Simulation summary

With r2SCAN+rVV10, we obtain for SrLaY2Se4 [P2/m] a mean Bader charge (Sr) of 1.39 e, a mean Bader charge (La) of 1.48 e, a mean Bader charge (Y) of 1.75 e and a mean Bader charge (Se) of -1.59 e.